{"formula": "reaction Rh(hfac)(CO)2* → Rh(hfac)(CO)* + CO* on Rh(211) precovered with 5.6 NH per nm²", "case": "1.78 nm² cell, hfac: hexafluoroacetylacetonate", "xc": "harmonic transition-state theory on RPBE//rev-vdW-DF2", "remark": "may be too fast, as any rise to the separated fragments isn't counted", "log10 of the reaction probability per collision from the gas (300 °C, if the layer doesn't block it)": -9.8}
{"formula": "AlN", "sg": "P6₃mc, no. 186", "case": "periodically ordered alloy containing 1 B_Al per 2 Al lattice sites, wurtzite structure, neutral AlBN2 cell of symmetry Cm, B fills whole (0001) planes, in shear on (10-10) along [-12-10], other stresses relaxed", "xc": "RPBE", "remark": "not checked against measurements; the cell distorts with no load, and only one orientation of that was followed; B has broken a bond, so the cell is no longer wurtzite; earlier instabilities weren't tested", "ideal shear strength (first peak of the true stress) [GPa]": 6.73, "engineering shear strain at the peak stress [%]": 15, "change in the ideal shear strength from the pure host's [%]": -62.6}
{"formula": "the aqueous cleavage of the Ti-O bond of Ti(OH)3-OTi(OH)3 (a cluster model of TiO2) by HO2⁻ (keeping its O-O bond)", "case": "3 further explicit waters, etchant at 1 mol/L, a path on which the metal first binds the new group", "xc": "r2SCAN-D4/SMD//B3LYP-D4", "remark": "this method missed its lab check; the metal has fewer neighbors than in many solids, so may react far more easily than its film; the metal may hold too few waters; ωB97M-V's barriers on metals are below measured ones; forms with a further bridge, which can be much lower, were left out", "Gibbs energy barrier at 25 °C (largest rise from the reactants or any minimum reached first) [kJ/mol]": 44.0, "log10 of the Eyring rate per bond in s⁻¹ (25 °C, 1 mol/L of etchant)": 5.1}
{"formula": "aqueous SiF₃-NHSi(CH₃)₃ + HF + H₃O⁺ reaction (Si–N cleavage, SiCN cluster model)", "case": "3 further explicit waters, etchant at 1 mol/L, its parts already together, associative path", "xc": "LC-ωPBE-D3(BJ)/SMD//B3LYP-D4", "remark": "this method missed its lab check", "Gibbs energy of the reactant complex relative to the separated reactants (25 °C) [kJ/mol]": 33.8, "Gibbs energy of the intermediate relative to the separated reactants (adduct, 25 °C) [kJ/mol]": -33.3, "Gibbs energy of the second transition state relative to the separated reactants (Si-N breaks, 25 °C) [kJ/mol]": 31.1, "Gibbs energy of the product complex relative to the separated reactants (25 °C) [kJ/mol]": -76.6}
{"formula": "monoclinic HfO₂(001) slab contacted on both sides by TiN(111)", "case": "added N atom (bonded to 3 Ti at 2.11 to 2.34 Å and 2 Hf at 2.14 to 2.17 Å; 1.4 Å outside the electrode's outer plane) at interstitial N (1.4 Å outside the electrode's outer plane) in a stack", "xc": "r²SCAN", "remark": "one small model of the interface", "Bader charge of N (ground state) [e]": -1.85}
{"formula": "aqueous oxidation of the Si-Sb bond of SiH2(OH)-SbH2 (a cluster model of antimony-doped silicon) by H2SO5", "case": "3 further explicit waters, etchant at 1 mol/L, its parts already together, one-step oxidation", "xc": "ωB97M-V/C-PCM//B3LYP-D4", "remark": "this method missed its lab check; the change with temperature is unreliable; a lower path may exist", "log10 of the Eyring rate per bond in s⁻¹ (80 °C, 1 mol/L of preassociated etchant)": 2.1, "log10 of the Eyring rate per bond in s⁻¹ (130 °C, 1 mol/L of preassociated etchant)": 2.3}
{"formula": "the gas-phase abstraction GeH4 + NH2 → GeH3 + NH3", "xc": "transition-state theory with Eckart tunneling on ωB97M-V//ωB97X-D3(BJ)", "log10 of the rate constant in cm³ molecule⁻¹ s⁻¹ (100 °C, high-pressure limit)": -13.0, "log10 of the rate constant in cm³ molecule⁻¹ s⁻¹ (200 °C, high-pressure limit)": -12.6, "log10 of the rate constant in cm³ molecule⁻¹ s⁻¹ (300 °C, high-pressure limit)": -12.3, "log10 of the rate constant in cm³ molecule⁻¹ s⁻¹ (400 °C, high-pressure limit)": -12.0}
{"formula": "the aqueous cleavage of the Si-N bond of Si(NHSiH3)2(NH2)-NH2 (a cluster model of silicon nitride) by HF with H3PO4", "case": "3 further explicit waters, etchant at 1 mol/L, its parts already together, an alternative to the lowest path found, associative path", "xc": "r2SCAN-D4/SMD//B3LYP-D4", "remark": "this method missed its lab check; ωB97M-V's Si-N barriers are far below those from measured etch rates", "Gibbs energy barrier at 25 °C (largest rise from the reactants or any minimum reached first) [kJ/mol]": 42.8}
{"formula": "PtSi", "sg": "Pnma", "case": "free-standing 0.95 nm diameter [001] nanowire, 28 atoms per repeat, as Pt14Si14, 300 K, current along the wire, by projection on atomic spheres", "xc": "r²SCAN", "remark": "partly reconstructed from the ideal cut; gapped, so only thermal carriers conduct and the value is very unsure", "share of the ballistic conductance (on the undercoordinated atoms) [%]": 81.0}
{"formula": "gaseous SO2Cl", "case": "name: chlorodioxosulfur", "xc": "G0W0@ωB97X-D3(BJ)//ωB97X-D3(BJ)", "remark": "not checked against measurements", "binding energy of occupied level 1 (counted from the highest, with levels of like energy grouped) [eV]": 11.2, "binding energy of occupied level 2 (counted from the highest, with levels of like energy grouped) [eV]": 12.6, "binding energy of occupied level 3 (counted from the highest, with levels of like energy grouped) [eV]": 13.1, "binding energy of occupied level 4 (counted from the highest, with levels of like energy grouped) [eV]": 13.1, "binding energy of occupied level 5 (counted from the highest, with levels of like energy grouped) [eV]": 13.7, "binding energy of occupied level 6 (counted from the highest, with levels of like energy grouped) [eV]": 13.8}
{"formula": "α-Al₂O₃", "sg": "R3̄c, no. 167", "case": "complex formed by a Ga substitutional on Al and Cu at an interstitial site (Ga(Al)–Cuᵢ), charge +2, spin 1/2, about C1 symmetry, nucleus: O with 4 Al at 1.89 to 2.07 Å and 1 Cu at 2.04 Å, 2.04 Å from the atom with the most spin", "xc": "PBEsol on HSE06 geometries", "isotropic ¹⁷O hyperfine coupling a [MHz]": -3.60, "axial ¹⁷O hyperfine coupling b (A∥ = a + 2b) [MHz]": -4.67, "quadrupole coupling eQVzz/h of ¹⁷O [MHz]": 2.03, "net spin on the atom (in its Voronoi cell) [electrons]": 0.021}
{"formula": "gaseous VCpF⁻", "case": "quintet, anion of: (cyclopentadienyl)fluorovanadium", "xc": "ωB97M-V//ωB97X-D3(BJ)", "remark": "the triplet is spin-contaminated, so the true gap may differ much; a ground state's spin is unsure; the ion is at best metastable", "electronic energy of the triplet relative to the quintet [eV]": -0.11}
{"formula": "HfNI₂* + H* → HfNI* + HI* on HfN(100) (Hf/N termination)", "xc": "r2SCAN+rVV10//rev-vdW-DF2", "remark": "the same calculation in rev-vdW-DF2 missed its lab check; close to its periodic image, so may depend on the cell's size; freeing the products takes more than this barrier; the path's real top is probably higher; only an estimate, as no saddle converged; a reactant or product has no intact minimum", "activation barrier from the separately adsorbed reactants [eV]": 3.22}
{"formula": "gaseous W(CO)4(thf)", "case": "name: tetracarbonyl(tetrahydrofuran)tungsten", "xc": "binary-encounter-Bethe (BEB) theory on Hartree-Fock orbitals with an ωB97M-V threshold", "remark": "not checked against measurements", "peak total electron-impact ionization cross section [Å²]": 26.9, "electron energy at the peak of the ionization cross section [eV]": 84}
{"formula": "AlCp adsorbed on Al/Ru-terminated RuAl(110)", "xc": "detailed balance with unit sticking on rev-vdW-DF2", "remark": "this method missed its lab check on binding energies; an adsorbate's ring lies on the surface, and has nearly left its metal", "log10 of the desorption rate constant in s⁻¹ (200 °C)": -13.7, "log10 of the desorption rate constant in s⁻¹ (300 °C)": -8.2, "log10 of the desorption rate constant in s⁻¹ (400 °C)": -4.4}
{"formula": "decomposition of adsorbed OCCH₂CC(O)O to adsorbed CH₂CC(O)O and adsorbed CO on the Ir(100) surface", "xc": "harmonic transition-state theory on RPBE//rev-vdW-DF2", "log10 of the forward rate constant in s⁻¹ (200 °C)": 6.4, "log10 of the forward rate constant in s⁻¹ (300 °C)": 7.7, "log10 of the forward rate constant in s⁻¹ (400 °C)": 8.6, "log10 of the backward rate constant in s⁻¹ (300 °C, per site at unit coverages)": -1.6}
{"formula": "Sn-O bond breaking by H₃PO₄(aq) in SnO₂ modeled as a Sn(OH)F₂-OSn(OH)₃ cluster", "case": "3 further explicit waters, etchant at 1 mol/L, a path on which the metal first binds the new group", "xc": "LC-ωPBE-D3(BJ)/SMD//B3LYP-D4", "remark": "this method missed its lab check; rough, as its top isn't a saddle; the metal has fewer neighbors than in many solids, so may react far more easily than its film; the metal may hold too few waters; ωB97M-V's barriers on metals are below measured ones; forms with a further bridge, which can be much lower, were left out", "Gibbs energy barrier at 25 °C (largest rise from the reactants or any minimum reached first) [kJ/mol]": 51.8, "log10 of the Eyring rate per bond in s⁻¹ (25 °C, 1 mol/L of etchant)": 3.7}
{"formula": "reaction Co(iPr-dad)2* → Co(CH3CH(CH3)NCHCNCH(CH3)CH3)(iPr-dad)* + H* on Si-terminated CoSi2(111) precovered with 4.0 I per nm²", "case": "1.49 nm² cell, iPr-dad: 1,4-diisopropyl-1,4-diazabutadiene", "xc": "RPBE//rev-vdW-DF2", "energy of the transition state relative to the gas-phase reactant [eV]": 2.51, "energy of the transition state less that on the clean surface, both relative to the gas [eV]": 1.16}
{"formula": "gaseous NbF4(NHtBu)⁻", "case": "doublet, anion of: (tert-butylamido)tetrafluoroniobium", "xc": "ωB97X-D3(BJ)", "largest F-Nb-N angle [degrees]": 113}
{"formula": "amorphous In-Ga-Zn-O (In:Ga:Zn = 5:1:6)", "case": "Zn atom (neighbours O at 1.92, 1.97, 1.97 and 2.04 Å; nearest metal Zn at 2.67 Å; 3.81 Å from the defect) at interstitial H (charge +1; as a hydroxyl; nearest metals Ga at 2.4 Å, In at 2.6 Å, Zn at 2.9 Å, In at 3.1 Å and In at 3.2 Å)", "xc": "r2SCAN ΔSCF", "remark": "not checked against measurements; a learned potential made the glass; without the cell's charged background, about 0.2 eV higher per unit of positive charge", "core-level Zn 2p binding-energy shift (relative to its element's mean in the defect-free film) [eV]": 0.07}
{"formula": "niobium interstitial embedded in the layer of an unsupported 2H-WS₂ monolayer", "xc": "HSE", "remark": "the same atoms are lower as another defect; such sites, shapes and spins missed their lab check", "net spin moment (charge +1) [μB]": 2, "distance from the Nb atom to its nearest neighbour, S (charge +1) [Å]": 2.31, "Bader charge of the Nb atom (charge +1) [e]": 1.47, "net spin moment (charge 0) [μB]": 1, "distance from the Nb atom to its nearest neighbour, S (charge 0) [Å]": 2.32, "Bader charge of the Nb atom (charge 0) [e]": 1.39}
{"formula": "Ti substituting for Co at the coincidence interface of Si-terminated CoSi₂(111) with β-Si₃N₄(0001)", "case": "one solute atom per 0.49 nm², matched at 4:1 surface cells, rotated by 0°, Si3N4 strained by -1.2% and -1.2%", "xc": "RPBE", "remark": "not checked against measurements; an idealized interface, with no sites tried inside the Si3N4; depends on the coverage, as the cell is narrow", "segregation energy from its most stable form, off the lattice sites beside an empty Co site, in bulk CoSi2 (negative if bound) (most stable site) [eV]": -0.46}
{"formula": "N migration toward the surface in the Al-terminated γ-TiAl(110) slab", "case": "indices of the four-atom cell, the most weakly bound atom of an adsorbed layer of 4.4 N atoms/nm² (3 per cell), with the others left on the surface, from its most stable site up to 2.15 Å deep to that on the surface", "xc": "r2SCAN+rVV10 + harmonic transition-state theory on rescaled rev-vdW-DF2 geometries and vibrations", "remark": "not checked against measurements; the slab may have a lower magnetic state; the shallow and deep sites lie at nearly one depth", "log10 of the rate constant in s⁻¹ (200 °C)": -7.0, "log10 of the rate constant in s⁻¹ (300 °C)": -3.5, "log10 of the rate constant in s⁻¹ (400 °C)": -1.0}
{"formula": "m-phase HfO₂ (P21/c) containing calcium at 3.12% and tungsten at 3.12% of all cations", "case": "stress-free, one quasi-random Hf30CaWO64 cell", "xc": "r2SCAN+rVV10", "effective coordination number of Ca": 6.7, "mean bond length of Ca [Å]": 2.279, "effective coordination number of Hf": 6.7, "mean bond length of Hf [Å]": 2.124, "effective coordination number of W": 6.3, "mean bond length of W [Å]": 1.973}
{"formula": "the reaction AlH3(N(CH3)3)* → AlH3* + N(CH3)3* on Al-terminated θ-CuAl2(001) precovered with 6.2 I per nm²", "case": "1.46 nm² cell", "xc": "optB88-vdW//rev-vdW-DF2", "remark": "the same calculation in rev-vdW-DF2 missed its lab check on clean surfaces' barriers; the surface itself rearranges; any barrier to entering the layer is left out; no saddle, and the path may rise further", "energy of the proposed path's top relative to the gas-phase reactant [eV]": -0.05}
{"formula": "free sheet of graphene", "case": "one impact of a neutral 15 eV Ar atom, incident along the normal, aimed at a point 0.1 Å from the middle of the widest gap between the top atoms, on a line that passes 1.32 Å from C at the top and 1.36 Å from C at the top, slab at 0 K, depths below the host's highest atom, negative above it", "xc": "r2SCAN molecular dynamics", "remark": "one trajectory, not a mean", "gain in potential energy (at 105.2 fs) [eV]": 5.89}
{"formula": "interstitial H in amorphous In-Ga-Zn oxide (In:Ga:Zn = 2:1:3)", "case": "charge +1, as a hydroxyl whose O is bonded to Zn at 1.93 Å, In at 2.10 Å, with the next O 1.88 Å from H", "xc": "r²SCAN", "remark": "a learned potential made the glass; this method's wavenumbers just missed their lab check", "harmonic O-H stretch wavenumber [cm-1]": 3533, "O-H bond length [Å]": 0.973, "Bader charge of H [e]": 0.62}
{"formula": "the aqueous cleavage of the Si-N bond of Si(OSi(OH)3)(OH)2-NHSiH3 (a cluster model of nitride with silica on it) by F⁻ with NH4⁺", "case": "3 further explicit waters, etchant at 1 mol/L, its parts already together, associative path", "xc": "LC-ωPBE-D3(BJ)/SMD//B3LYP-D4", "remark": "this method missed its lab check", "Gibbs energy of the product complex relative to the separated reactants (25 °C) [kJ/mol]": -4.9}
{"formula": "TiO₂", "sg": "I4₁/amd, no. 141", "case": "anatase structure, in shear on (001) along [010], other stresses relaxed", "xc": "r²SCAN", "stiffness of the softest long-wavelength acoustic wave (at 14% shear strain) [GPa]": 16.2, "stiffness of the softest long-wavelength acoustic wave (at 17.5% shear strain) [GPa]": 16.0}
{"formula": "Si-O bond-breaking step in wet etching of Sn silicate by aqueous HF (cluster model Si(OH)₃-OSn(OH)₃)", "case": "3 further explicit waters, etchant at 1 mol/L, associative path", "xc": "ωB97M-V/SMD//B3LYP-D4", "remark": "this method missed its lab check; the change with temperature is unreliable; the metal has fewer neighbors than in many solids, so may react far more easily than its film; the metal may hold too few waters; forms with a further bridge, which can be much lower, were left out", "Gibbs energy barrier at 80 °C (largest rise from the reactants or any minimum reached first) [kJ/mol]": 48.1, "log10 of the Eyring rate per bond in s⁻¹ (80 °C, 1 mol/L of etchant)": 5.7}
{"formula": "amorphous In-Ga-Zn-O (In:Ga:Zn = 1:4:1)", "case": "O atom (bonded to 3 Ga; 3.87 Å from the defect) at interstitial H (charge -1; as a hydroxyl; nearest metals Ga at 2.4 Å, Ga at 2.7 Å, In at 2.8 Å, In at 3.0 Å and Ga at 3.1 Å)", "xc": "r²SCAN", "remark": "not checked against measurements; a learned potential made the glass; metals trap two of the electrons, and in HSE06 such forms are almost never as stable as charge +1; without the cell's charged background, about 0.2 eV higher per unit of positive charge; with the core hole its sign may differ", "initial-state O 1s binding-energy shift (relative to its element's mean in the defect-free film) [eV]": -0.54, "initial-state O 1s binding-energy shift (relative to the same atom without the defect) [eV]": 0.11}
{"formula": "HfB2", "sg": "P6/mmm", "case": "interstitial H, most stable site, H next to 1 B", "xc": "r²SCAN", "Bader charge of H [e]": -0.56, "Bader volume of H [Å³]": 3.4}